{"formula": "one chromium atom on an unsupported, defect-free monolayer of 1T-PtSe2", "xc": "r2SCAN+rVV10", "remark": "not checked against measurements; may not be converged; a trap on the path costs more to leave; assumes that the spin changes freely", "through-sheet diffusion barrier from where the atom lands [eV]": 0.65}
{"formula": "4H-CSi", "case": "B_Si-F_i complex, 4H polytype, charge 0, Cs symmetry, atom: the defect's F, with 1 C and 1 B as neighbours", "xc": "r²SCAN", "remark": "the structure may be metastable in r2SCAN", "on-site force constant along the stiffest axis (all other atoms fixed) [eV/Å²]": 34.5, "on-site force constant along the intermediate principal axis (all other atoms fixed) [eV/Å²]": 7.16, "minimum principal value of the onsite force-constant tensor Φii (all other atoms clamped) [eV/Å²]": 2.29}
{"formula": "hydrogen-free silicon oxycarbide glass with 9 atomic percent carbon (simulated as Si42C10O64)", "case": "reaction Si-O + H2 → Si-H + H-O of one molecule with one Si-O bond, single typical site: bond length 1.61 Å, Si under attack with 4 O neighbors, departing O with 2 Si neighbors and a bond angle of 129°", "xc": "r2SCAN+rVV10", "remark": "the glass is a bond-switching model", "ZPE correction to the energy of the unreacted molecule next to the bond (relative to the free gas and bare glass) [eV]": 0.15}
{"formula": "amorphous SiO2 surface with an OH density of 4.1 nm⁻²", "case": "tricarbonyl(cycloheptatriene)molybdenum adsorbed on a full inhibitor layer of trimethoxy(propyl)silane (bound by Si(nPr)(OMe)3 + H* → SiC5H13O2* + CH4O; 2.8 per nm²), 1.45 nm² periodic slab, gas held at 10 Pa", "xc": "transition-state theory on HSE06-D3(BJ)//r2SCAN+rVV10", "remark": "not checked against measurements; one patch of a glass that a learned potential made; the slab has a lower form; with estimated vibrations", "log10 of the equilibrium fractional coverage by the intact molecule at 250 °C, ignoring reactions": -8.8}
{"formula": "anatase TiO2 with 2 Zr for Ti in 8 formula units", "case": "one quasi-random cell, stress-free, space group P-1, the ideal anatase cell's axes a ≤ b", "xc": "LDA", "remark": "not checked against measurements", "a-axis lattice constant [Å]": 3.792, "lattice parameter b [Å]": 3.796, "c [Å]": 9.800, "volume per f.u. [Å³]": 35.27, "max. cell-angle deviation from 90° [°]": 0.4}
{"formula": "single Cu atom on freestanding 1T-PtSe2 monolayer with two Se vacancies at nearest sites on opposite faces", "case": "at the site where it adsorbs", "xc": "r2SCAN+rVV10", "net Bader charge of Cu [e]": 0.34, "m_Hirshfeld(Cu) [μB]": 0.09, "total spin moment M_tot [μB]": 1, "nearest-neighbor Cu–Pt distance [Å]": 2.44}
{"formula": "SiHCl2 adsorbed on the Ni/Si-terminated NiSi(111) surface", "xc": "optB88-vdW//rev-vdW-DF2", "remark": "the same calculation in rev-vdW-DF2 missed its lab check", "reaction energy to form it from the gases HCl, SiH4 and H2 [eV]": -2.76}
{"formula": "SiHN(C(CH3)(NCH3))(CH3)* → SiN(C(CH3)(NCH3))(CH3)* + H* on the Ni(111) surface", "xc": "rev-vdW-DF2", "remark": "this method missed its lab check", "forward activation barrier from the adsorbed reactant [eV]": 0.37}
{"formula": "Σ29 (520)[001] symmetric tilt grain boundary in CsCl-type IrAl", "xc": "PBEsol+SOC + Landauer transport", "remark": "the same calculation in r2SCAN missed its lab check on pure metals' clean boundaries", "area-specific resistance [fΩ m²]": 9.86, "average probability of electron reflection [%]": 75.5, "area-normalized Landauer conductance [×10¹⁵ S/m²]": 0.07659}
{"formula": "low-density a-InGaZnO4 (ρ = 5.53 g/cm³)", "case": "Ga atom (bonded to 4 O at 1.84 to 1.86 Å), melt-quench model no. 8, without defects", "xc": "r2SCAN with semicore states", "remark": "such values missed their lab check; a learned potential made the glass; the sign means little, as η is near 1", "⁷¹Ga QCC (C_Q) [MHz]": -7.9}
{"formula": "amorphous In-Ga-Zn oxide (In:Ga:Zn = 1:1:2)", "case": "Ga atom (bonded to 4 O at 1.83 to 1.90 Å) (the lower in coupling of 2 such), defect-free, quenched sample 5", "xc": "HSE06 on r2SCAN geometries", "remark": "such values missed their lab check; a learned potential made the glass", "⁷¹Ga QCC (C_Q) [MHz]": -14.2}
{"formula": "bare Ru(0001)", "case": "reaction RuCp2 → C10H9Ru* + H* (by C-H scission; RuCp2 = bis(cyclopentadienyl)ruthenium) at a full inhibitor layer of aniline (bound by aniline → C6H6N* + ½ H2; 1.9 per nm²), less one molecule per cell,, 1.57 nm² cell", "xc": "r2SCAN+rVV10", "Bader charge of the reacting Ru atom at the transition state [e]": 0.10, "Bader charge of the reacting C atom at the transition state [e]": -0.27, "Bader charge of the reacting H atom at the transition state [e]": -0.05}
{"formula": "amorphous Si3N4 with 4.3 NH2 and 4.3 NH per nm²", "case": "reaction N-H* + HfCl4 → N-HfCl3* + HCl at a full inhibitor layer of HCOOH (bound by HCOOH + NH2* → CHO2* + NH3; 4.3 per nm²), 1.16 nm² cell, gas at 10 Pa", "xc": "transition-state theory on rev-vdW-DF2//r2SCAN+rVV10", "remark": "not checked against measurements; its edge-sharing tetrahedra may be unusually reactive; one patch of a glass that a learned potential made; the slab has a lower form; with estimated vibrations", "Arrhenius activation energy for reaction from the adsorbed state (250 °C) [eV]": 1.72, "common logarithm of the forward reaction rate coefficient (per second, from the adsorbed state) at 250 °C": -3.5, "log10 of the reactive sticking probability at 250 °C": -7.3}
{"formula": "amorphous HfO2 with 6.7 OH per nm²", "case": "reaction C4H9S* + H* → BuSH at a full inhibitor layer of butanethiol (bound by BuSH + OH* → C4H9S* + H2O; 3.3 per nm²), 1.19 nm² cell", "xc": "optB88-vdW//r2SCAN+rVV10", "remark": "r2SCAN+rVV10 missed its lab check on layers' densities and losses; one patch of a glass that a learned potential made", "activation barrier [eV]": 0.87, "heat of reaction at the DFT energy level (ΔE), to adsorbed products [eV]": 0.87, "reaction energy to the separated products [eV]": 2.41, "gaseous product desorption energy [eV]": 1.54}
{"formula": "hydrogenated amorphous silicon, with 10% H (modelled as H12Si108)", "case": "reaction Si-H + H2O → Si-OH + H2 of one molecule with one Si-H bond, at one 1.5 Å bond picked for a low transition state, with the attacked Si bonded to H at 1.50, Si at 2.32, Si at 2.37 and Si at 2.38 Å, and the leaving H to 1 Si", "xc": "PBE0-D3(BJ) on r2SCAN+rVV10 geometries", "remark": "the same calculation in r2SCAN+rVV10 missed its lab check on reaction energies; a learned potential made the glass; some cells of the glass have a lower form", "energy of reaction (referenced to the free gas and pristine glass, with the byproduct desorbed to the gas phase, negative when favorable) [eV]": -0.50}
{"formula": "splitting of the silicon model compound Si(OH)3-SiH3 at the Si-Si bond by the F⁻ anion in water", "case": "extra explicit waters: 4, etchant: 1 M, mechanism: associative", "xc": "ωB97M-V/C-PCM//B3LYP-D4", "remark": "this method missed its lab check; the change with temperature is unreliable", "log10(k_Eyring/s⁻¹) per bond at 80 °C with 1 mol/L etchant": 6.2}